We ran HSE06 on orthorhombic Zr2Ta3Al in Cmmm and found that its volume is 19.2 A^3/atom.
When Ga5P4Sb in Imm2 is calculated with LMBJ, the calculated Eg^dir is 1.375 eV.
When cubic cuprous nitride is calculated with HSE06, the calculated bandgap energy is 0.97 eV. Experiment gives it an optical gap of 1.92 eV (anti-ReO3, UV-vis absorption).
We ran LDA on monoclinic Sn2Ge2S2TeSe in Pm (remark: without LO-TO splitting) and found that its highest optical phonon frequency at Γ is 251 cm-1.
We ran PBEsol on tetragonal KLiZnTe2 in I-4m2 and found that its εs is 12.6.
We ran vdW-DF3-opt1 on cubic PbWO3 in Pm-3m and found that its lowest zone-center optical phonon frequency (negative if imaginary) is 69.60 cm-1.
We ran r2SCAN on LiBaIrH6 in F-43m (remark: without LO-TO splitting) and found that its highest optical phonon frequency at Γ is 2047 cm-1.
We ran r2SCAN on orthorhombic Pb3C2Ge in Imm2 (remark: without LO-TO splitting) and found that its highest optical phonon frequency at Γ is 478 cm-1.
When tetragonal V2Ga in I4/mmm (on the lattice of V2Al) is calculated with r2SCAN, the resistivity ρ at 300 K is 29.1 micro-ohm cm.
When cubic Zn6In2N in Fm-3m is calculated with SOGGA, the volume is 15.3 A^3/atom.
When Co5Li in P4/mmm is calculated with HSEsol, the volume is 11.3 A^3/atom.
When tetragonal MgSb2 in I4_122 is calculated with SevenNet-0 (machine-learned potential), the volume is 31.5 A^3/atom.